Simulation summary

v2-sregTM predicts that Mg₃MoN₃ (001) (Cmcm, no. 63) (11.1 Å film) has an electronic DOS in a window of about ±0.2 eV centered on the Fermi energy of 0.209 states/eV per atom.
mBEEF predicts that the (101) surface of Y3ScAg2 (P4/mmm) (17.0 Å film) has an electronic DOS in a window of about ±0.2 eV centered on the Fermi energy of 1.005 states/eV per atom.
DFT-PBEsol gives IrRu₅Ti₆ (001) (Immm, no. 71) (12.9 Å film) an electronic DOS in a window of about ±0.2 eV centered on the Fermi energy of 0.641 states/eV per atom.
DFT (LDA) predicts that Al₂CeGe₂ (10-11) (P-3m1, no. 164) (9.7 Å film) has an electronic DOS in a window of about ±0.2 eV centered on the Fermi energy of 2.106 states/eV per atom, a spin polarization around the Fermi energy of 71.39 % and a maximum spin magnetic moment on a single atom of 0.769 μ_B.
BEEF-vdW predicts that PoZr (P6₃/mmc, no. 194) has an electronic DOS in a window of about ±0.2 eV centered on the Fermi energy of 0.375 states/eV per atom.
DFT (LDA) gives Ir₅Ru (110) (P4/mmm, no. 123) (3.8 Å film) an electronic DOS in a window of about ±0.2 eV centered on the Fermi energy of 1.930 states/eV per atom.
hybrid DFT (HSE06) gives Hf₂N₆YZr₃ (100) (C2/m, no. 12) (13.7 Å film) an electronic DOS in a window of about ±0.2 eV centered on the Fermi energy of 0.227 states/eV per atom.
hybrid DFT (HSE06) predicts that dimagnesium silicide (100) (P4/nmm, no. 129) (8.3 Å film) has an electronic DOS in a window of about ±0.2 eV centered on the Fermi energy of 0.142 states/eV per atom.
DFT-PBEsol gives AlGaPtSc (Cmc2₁, no. 36) an electronic DOS in a window of about ±0.2 eV centered on the Fermi energy of 0.390 states/eV per atom, a polycrystalline shear modulus in the Voigt-Reuss-Hill approximation of 60.04 GPa, an isotropic Young's modulus in the Voigt–Reuss–Hill (VRH) scheme of 155.6 GPa, a polycrystalline Poisson's ratio ν (Hill average) of 0.296, a polycrystalline longitudinal sound velocity of 4.988 km s⁻¹ and a transverse acoustic velocity vT in polycrystalline form of 2.685 km s⁻¹.
hybrid DFT (HSE06) predicts that AlAuTi (110) (I4mm, no. 107) (4.1 Å film) has an electronic DOS in a window of about ±0.2 eV centered on the Fermi energy of 0.979 states/eV per atom.
N12 gives Ir₅Rh₄ (010) (Immm, no. 71) (8.1 Å film) an electronic DOS in a window of about ±0.2 eV centered on the Fermi energy of 1.481 states/eV per atom.
hybrid DFT (HSE06) gives Au₂ScSi (001) (Cmcm, no. 63) (13.9 Å film) an electronic DOS in a window of about ±0.2 eV centered on the Fermi energy of 0.359 states/eV per atom.
WC gives CuInMg₄ (100) (C2/c, no. 15) (7.6 Å film) an electronic DOS in a window of about ±0.2 eV centered on the Fermi energy of 0.516 states/eV per atom.
BEEF-vdW predicts that Ge₂Ni₃SiTi₃ (10-10) (P-62m, no. 189) (16.0 Å film) has an electronic DOS in a window of about ±0.2 eV centered on the Fermi energy of 0.822 states/eV per atom.
r²SCAN+SOC gives the (110) surface of ScZr4Cu (P4/mmm) (6.7 Å film) an electronic DOS in a window of about ±0.2 eV centered on the Fermi energy of 1.531 states/eV per atom.
vdW-DF2 predicts that AuPd₃Zn₄ (110) (P4/mmm, no. 123) (10.2 Å film) (remark: doubtful) has an electronic DOS in a window of about ±0.2 eV centered on the Fermi energy of 0.293 states/eV per atom.